First-principles data

r2SCAN meta-GGA run on CoCu3Ga6 [P3m1, no. 156] finished: shear modulus = 57.6 GPa, Young's modulus (Y) = 148 GPa, transverse contraction ratio = 0.29, density ρ = 7.73 g/cm³, modulus of hydrostatic compression = 116 GPa, universal elastic anisotropy (AU) = 0.63
r2SCAN meta-GGA run on Sc3MgPd4 [R-3m, no. 166] finished: shear modulus = 37.4 GPa, Young's modulus (Y) = 101 GPa, transverse contraction ratio = 0.35, density ρ = 6.98 g/cm³, modulus of hydrostatic compression = 115 GPa, universal elastic anisotropy (AU) = 0.28
r2SCAN+rVV10 run on ordered Ba0.25Sr0.25Ca0.5Se [P2/m, no. 10] finished: shear modulus = 30.4 GPa, Young's modulus (Y) = 75.4 GPa, transverse contraction ratio = 0.24, density ρ = 4.38 g/cm³, modulus of hydrostatic compression = 48.1 GPa, universal elastic anisotropy (AU) = 0.61
r2SCAN+rVV10 run on CaS2O3·6H2O [P-1, no. 2] finished: shear modulus = 15.7 GPa, Young's modulus (Y) = 40.9 GPa, transverse contraction ratio = 0.30, density ρ = 1.98 g/cm³, modulus of hydrostatic compression = 33.7 GPa, universal elastic anisotropy (AU) = 0.49; vs experimental value: density 1.872 g/cm³ (triclinic, 298 K)
r2SCAN meta-GGA run on In12GeBi3 [P4/mmm] finished: shear modulus = 5.3 GPa, Young's modulus (Y) = 15.2 GPa, transverse contraction ratio = 0.44, density ρ = 7.92 g/cm³, modulus of hydrostatic compression = 42.5 GPa, universal elastic anisotropy (AU) = 1.2
r2SCAN meta-GGA run on Y3IrS2 [I4/mmm, no. 139] finished: shear modulus = 45.7 GPa, Young's modulus (Y) = 117 GPa, transverse contraction ratio = 0.28, density ρ = 6.48 g/cm³, modulus of hydrostatic compression = 89.5 GPa, universal elastic anisotropy (AU) = 0.58
r2SCAN meta-GGA run on Sc2In3 [Fdd2, no. 43] finished: shear modulus = 34.5 GPa, Young's modulus (Y) = 89.0 GPa, transverse contraction ratio = 0.29, density ρ = 6.29 g/cm³, modulus of hydrostatic compression = 70.2 GPa, universal elastic anisotropy (AU) = 0.57
r2SCAN meta-GGA run on Sc2GaAl [P4/mmm] finished: shear modulus = 41.7 GPa, Young's modulus (Y) = 107 GPa, transverse contraction ratio = 0.28, density ρ = 4.10 g/cm³, modulus of hydrostatic compression = 82.0 GPa, universal elastic anisotropy (AU) = 5.9